Simulation summary

r2SCAN+rVV10//rev-vdW-DF2 gives N2O on CO-precovered Ru(0001) (9.8 CO/nm²) (1.02 nm² cell) (remark: the same calculation in rev-vdW-DF2 missed its lab check on clean surfaces; an adsorbed state may be short-lived) a ΔΔE_ads vs. clean surface (positive = weaker binding) of 0.54 eV.

LAK on r2SCAN geometries gives an O atom (bonded to 1 In and 2 Ga at 1.82 to 2.14 Å) in amorphous indium gallium zinc oxide with an atomic ratio of In:Ga:Zn = 2:3:1 (defect-free, quenched sample 7) (remark: such values missed their lab check; a learned potential made the glass) a nuclear quadrupole coupling constant C_Q of ¹⁷O of 3.78 MHz.

DD-r2SCAN predicts that Mn replacing Hf in hafnon (HfSiO4) (net spin 4 μB at charge +1 and 3 μB at charge 0) (remark: the spin is unsure; the carrier moves to other atoms on the way, and a lower barrier may exist; such barriers missed their lab check, and real ones can be far lower) has a classical thermal barrier for hole capture from the 1D configuration-coordinate model, starting charge state 0 of 0.04 eV and a nonradiative hole capture barrier in the Marcus approximation, charge state 0 before capture of 0.00 eV.

PBEsol gives Co (P63/mmc, No. 194) (in tension along [10-11], other stresses relaxed) a volumetric strain at a tensile strain of 8.8% of 0.6 % and a volumetric strain at a tensile strain of 10% of -0.1 %.